First-principles data

La6NiIr3 (P21/m) / r2SCAN meta-GGA / Drude plasma frequency: 1.96 eV / r.m.s. Fermi speed: 2.54 ×10⁵ m/s / product of electrical resistivity ρ and carrier mean free path λ: 35.1 ×10⁻¹⁶ Ω m² / min. plasma freq.: 1.83 eV / ħω_p (max): 2.06 eV / figure of merit ρλ along the optimal transport axis: 33.0 ×10⁻¹⁶ Ω m²
Pr₂Co₁₂P₇ (P-6, no. 174) / r2SCAN meta-GGA / Drude plasma frequency: 1.54 eV / r.m.s. Fermi speed: 1.64 ×10⁵ m/s / product of electrical resistivity ρ and carrier mean free path λ: 39.5 ×10⁻¹⁶ Ω m² / min. plasma freq.: 1.30 eV / ħω_p (max): 1.95 eV / figure of merit ρλ along the optimal transport axis: 26.7 ×10⁻¹⁶ Ω m²
YMg₃Rh₄ (P4/mmm, no. 123) / r2SCAN meta-GGA / Drude plasma frequency: 5.57 eV / r.m.s. Fermi speed: 6.37 ×10⁵ m/s / product of electrical resistivity ρ and carrier mean free path λ: 10.4 ×10⁻¹⁶ Ω m² / min. plasma freq.: 5.49 eV / ħω_p (max): 5.61 eV / figure of merit ρλ along the optimal transport axis: 10.4 ×10⁻¹⁶ Ω m²
V8Pt (I4/mmm) / r2SCAN meta-GGA / Drude plasma frequency: 4.60 eV / r.m.s. Fermi speed: 3.35 ×10⁵ m/s / product of electrical resistivity ρ and carrier mean free path λ: 8.38 ×10⁻¹⁶ Ω m² / min. plasma freq.: 4.04 eV / ħω_p (max): 5.57 eV / figure of merit ρλ along the optimal transport axis: 5.49 ×10⁻¹⁶ Ω m²
Sr₂Ni₂Rh (Immm, no. 71) / r2SCAN meta-GGA / Drude plasma frequency: 3.27 eV / r.m.s. Fermi speed: 4.24 ×10⁵ m/s / product of electrical resistivity ρ and carrier mean free path λ: 21.5 ×10⁻¹⁶ Ω m² / min. plasma freq.: 1.39 eV / ħω_p (max): 4.47 eV / figure of merit ρλ along the optimal transport axis: 12.4 ×10⁻¹⁶ Ω m²
La₆Ag₂CN (P2₁/c, no. 14) / r2SCAN meta-GGA / Drude plasma frequency: 2.53 eV / r.m.s. Fermi speed: 2.77 ×10⁵ m/s / product of electrical resistivity ρ and carrier mean free path λ: 22.7 ×10⁻¹⁶ Ω m² / min. plasma freq.: 2.16 eV / ħω_p (max): 2.91 eV / figure of merit ρλ along the optimal transport axis: 18.3 ×10⁻¹⁶ Ω m²
ZnGa₂Sn (Cmcm, no. 63) / r2SCAN meta-GGA / Drude plasma frequency: 7.27 eV / r.m.s. Fermi speed: 11.4 ×10⁵ m/s / product of electrical resistivity ρ and carrier mean free path λ: 11.2 ×10⁻¹⁶ Ω m² / min. plasma freq.: 6.86 eV / ħω_p (max): 7.67 eV / figure of merit ρλ along the optimal transport axis: 10.2 ×10⁻¹⁶ Ω m²
V₂Ni₃Rh₄ (C2/m, no. 12) / r2SCAN meta-GGA / Drude plasma frequency: 3.41 eV / r.m.s. Fermi speed: 2.34 ×10⁵ m/s / product of electrical resistivity ρ and carrier mean free path λ: 11.1 ×10⁻¹⁶ Ω m² / min. plasma freq.: 3.21 eV / ħω_p (max): 3.58 eV / figure of merit ρλ along the optimal transport axis: 10.4 ×10⁻¹⁶ Ω m²
CaRh₂Ga₃ (Cmcm, no. 63) / r2SCAN meta-GGA / Drude plasma frequency: 3.81 eV / r.m.s. Fermi speed: 4.89 ×10⁵ m/s / product of electrical resistivity ρ and carrier mean free path λ: 18.5 ×10⁻¹⁶ Ω m² / min. plasma freq.: 3.38 eV / ħω_p (max): 4.17 eV / figure of merit ρλ along the optimal transport axis: 15.6 ×10⁻¹⁶ Ω m²
Heusler TiMnCo2 (Fm-3m) / r2SCAN meta-GGA / Drude plasma frequency: 3.72 eV / r.m.s. Fermi speed: 4.32 ×10⁵ m/s / product of electrical resistivity ρ and carrier mean free path λ: 16.4 ×10⁻¹⁶ Ω m² / spin polarization of the current: 94 %
BaPdPt2Ga4 (R-3m) / r2SCAN meta-GGA / Drude plasma frequency: 4.81 eV / r.m.s. Fermi speed: 8.32 ×10⁵ m/s / product of electrical resistivity ρ and carrier mean free path λ: 18.8 ×10⁻¹⁶ Ω m² / min. plasma freq.: 2.33 eV / ħω_p (max): 5.66 eV / figure of merit ρλ along the optimal transport axis: 13.9 ×10⁻¹⁶ Ω m²
Y₂Fe₅Al₅ (Pmmm, no. 47) / r2SCAN meta-GGA / Drude plasma frequency: 2.38 eV / r.m.s. Fermi speed: 2.59 ×10⁵ m/s / product of electrical resistivity ρ and carrier mean free path λ: 24.1 ×10⁻¹⁶ Ω m² / min. plasma freq.: 2.07 eV / ħω_p (max): 2.67 eV / figure of merit ρλ along the optimal transport axis: 18.1 ×10⁻¹⁶ Ω m²
Zr4PdN2 (Cmcm) / r2SCAN meta-GGA / Drude plasma frequency: 3.27 eV / r.m.s. Fermi speed: 3.32 ×10⁵ m/s / product of electrical resistivity ρ and carrier mean free path λ: 16.2 ×10⁻¹⁶ Ω m² / min. plasma freq.: 2.30 eV / ħω_p (max): 4.02 eV / figure of merit ρλ along the optimal transport axis: 10.9 ×10⁻¹⁶ Ω m²
ordered Ba₀.₅Ca₀.₅Pd (R-3m, no. 166) / r2SCAN meta-GGA / Drude plasma frequency: 2.21 eV / r.m.s. Fermi speed: 4.91 ×10⁵ m/s / product of electrical resistivity ρ and carrier mean free path λ: 52.0 ×10⁻¹⁶ Ω m² / min. plasma freq.: 2.10 eV / ħω_p (max): 2.42 eV / figure of merit ρλ along the optimal transport axis: 42.1 ×10⁻¹⁶ Ω m²
Mn₂Sb₃Te (Pm, no. 6) / r2SCAN meta-GGA / Drude plasma frequency: 2.61 eV / r.m.s. Fermi speed: 4.05 ×10⁵ m/s / product of electrical resistivity ρ and carrier mean free path λ: 32.7 ×10⁻¹⁶ Ω m² / min. plasma freq.: 1.86 eV / ħω_p (max): 3.41 eV / figure of merit ρλ along the optimal transport axis: 21.2 ×10⁻¹⁶ Ω m²
La5Y3P8 (R-3m) / r2SCAN+rVV10 / Drude plasma frequency: 0.65 eV / r.m.s. Fermi speed: 3.01 ×10⁵ m/s / product of electrical resistivity ρ and carrier mean free path λ: 394 ×10⁻¹⁶ Ω m² / min. plasma freq.: 0.64 eV / ħω_p (max): 0.65 eV / figure of merit ρλ along the optimal transport axis: 391 ×10⁻¹⁶ Ω m²
Y3IrPd2Sn3 (P-62m) / r2SCAN meta-GGA / Drude plasma frequency: 3.40 eV / r.m.s. Fermi speed: 4.74 ×10⁵ m/s / product of electrical resistivity ρ and carrier mean free path λ: 20.9 ×10⁻¹⁶ Ω m² / min. plasma freq.: 2.96 eV / ħω_p (max): 4.13 eV / figure of merit ρλ along the optimal transport axis: 14.5 ×10⁻¹⁶ Ω m²
ErPtAs (P63/mmc) / r2SCAN meta-GGA / Drude plasma frequency: 3.18 eV / r.m.s. Fermi speed: 6.04 ×10⁵ m/s / product of electrical resistivity ρ and carrier mean free path λ: 30.8 ×10⁻¹⁶ Ω m² / min. plasma freq.: 2.72 eV / ħω_p (max): 3.94 eV / figure of merit ρλ along the optimal transport axis: 18.5 ×10⁻¹⁶ Ω m²
CaTl₃ (Pm-3m, no. 221) / r2SCAN meta-GGA / Drude plasma frequency: 7.38 eV / r.m.s. Fermi speed: 10.9 ×10⁵ m/s / product of electrical resistivity ρ and carrier mean free path λ: 10.4 ×10⁻¹⁶ Ω m²
HfTi3Sn2C2 (P3m1) / r2SCAN meta-GGA / Drude plasma frequency: 4.60 eV / r.m.s. Fermi speed: 5.51 ×10⁵ m/s / product of electrical resistivity ρ and carrier mean free path λ: 13.7 ×10⁻¹⁶ Ω m² / min. plasma freq.: 3.05 eV / ħω_p (max): 5.21 eV / figure of merit ρλ along the optimal transport axis: 10.7 ×10⁻¹⁶ Ω m²
Pd₃VSe₄ (P-43m, no. 215) / r2SCAN+rVV10 / Drude plasma frequency: 2.43 eV / r.m.s. Fermi speed: 2.33 ×10⁵ m/s / product of electrical resistivity ρ and carrier mean free path λ: 23.6 ×10⁻¹⁶ Ω m² / spin polarization of the current: -4 %
CaPtSi (P2₁/c, no. 14) / r2SCAN meta-GGA / Drude plasma frequency: 2.68 eV / r.m.s. Fermi speed: 5.15 ×10⁵ m/s / product of electrical resistivity ρ and carrier mean free path λ: 36.9 ×10⁻¹⁶ Ω m² / min. plasma freq.: 2.02 eV / ħω_p (max): 3.04 eV / figure of merit ρλ along the optimal transport axis: 30.4 ×10⁻¹⁶ Ω m²
Na₂CeInSe₄ (P2/m, no. 10) / r2SCAN+rVV10 / Drude plasma frequency: 1.06 eV / r.m.s. Fermi speed: 1.73 ×10⁵ m/s / product of electrical resistivity ρ and carrier mean free path λ: 163 ×10⁻¹⁶ Ω m² / min. plasma freq.: 0.73 eV / ħω_p (max): 1.24 eV / figure of merit ρλ along the optimal transport axis: 120 ×10⁻¹⁶ Ω m²
Hf₄NbSn₃ (I4/mcm, no. 140) / r2SCAN meta-GGA / Drude plasma frequency: 2.50 eV / r.m.s. Fermi speed: 2.72 ×10⁵ m/s / product of electrical resistivity ρ and carrier mean free path λ: 23.5 ×10⁻¹⁶ Ω m² / min. plasma freq.: 1.92 eV / ħω_p (max): 3.38 eV / figure of merit ρλ along the optimal transport axis: 14.2 ×10⁻¹⁶ Ω m²